DFT results

ordered Zn₀.₇₅Hg₀.₂₅Se₀.₂₅S₀.₂₅Te₀.₅ in No. 156 by Stillinger-Weber (force field) => G_H 26.90 GPa, Hill Young's modulus E_H 72.11 GPa, elastic tensor component C11 121.1 GPa, elastic tensor component C12 64.03 GPa, elastic tensor component C13 51.22 GPa, elastic tensor component C33 107.0 GPa
Al7Ga2P3As6 in Cm by HSE06@PBE => calculated minimum direct band gap 2.515 eV